DFT results

r2SCAN meta-GGA predicts that PuPd6Hg in P4/mmm has a plasma frequency of 3.71 eV, a rms Fermi velocity of 5.19 ×10⁵ m/s, a resistivity times mean free path of 19.8 ×10⁻¹⁶ Ω m², a lowest plasma frequency of 2.93 eV, a highest plasma frequency of 4.05 eV and a resistivity times mean free path along best axis of 16.8 ×10⁻¹⁶ Ω m².
r2SCAN meta-GGA gives calcium beryllium oxide (Ca<sub>12</sub>Be<sub>17</sub>O<sub>29</sub>) in F-43m an energy above hull of 21 meV/atom, a cohesive energy of 6.02 eV/atom and a density of 2.68 g/cm³.
r2SCAN meta-GGA gives the Mössbauer hyperfine parameters of 99Ru in tetragonal ZnRu$_5$Y$_2$B$_2$ in P4/mbm, No. 127 a mean isomer shift against Ru metal of -0.27 mm/s.
r2SCAN meta-GGA predicts that MgAuZnGa in R3m has an interband ε2 (0.5 eV) of 23, an interband ε2 (0.75 eV) of 29, an interband ε2 (1 eV) of 29, an interband ε2 (1.25 eV) of 21, an interband ε2 (1.5 eV) of 17 and an interband ε2 (2 eV) of 14.
r2SCAN+rVV10 predicts that barium bismuth phosphide (Ba<sub>6</sub>Bi<sub>2</sub>P) in P2<sub>1</sub>/c has an electrons per atom (filled shells, Ba 5p) of 6.0, a band centre from the Fermi level (filled shells, Ba 5p) of -14.43 eV, an electrons per atom (filled shells, Bi 6s) of 1.9, a band centre from the Fermi level (filled shells, Bi 6s) of -10.35 eV, an electrons per atom (filled shells, Bi 6p) of 4.9 and a band centre from the Fermi level (filled shells, Bi 6p) of -1.87 eV.
r2SCAN+U gives CuPtTaO6 in P42nm a quadrupole coupling size (Ta) of 974 MHz and a highest NQR line (Ta) of 206 MHz.
r2SCAN meta-GGA predicts that lanthanum platinum germanide (LaPtGe) in I4<sub>1</sub>md has a states at the Fermi level of 0.57 per eV per atom.
r2SCAN meta-GGA gives Y<sub>2</sub>ON in C2/c a volume of 14.2 Å³ per atom.